- gaseous MnOBr2⁺, quintet, rearranged, cation of: dibromooxomanganese: ωB97X-D3(BJ) minimum Hirshfeld spin population on any Br atom -0.04, highest Hirshfeld spin population among the bromine atoms 0.07
- gaseous TiCpBr3⁺, doublet, cation of: tribromo(cyclopentadienyl)titanium: ωB97X-D3(BJ) minimum Hirshfeld spin population on any Br atom 0.01, highest Hirshfeld spin population among the bromine atoms 0.50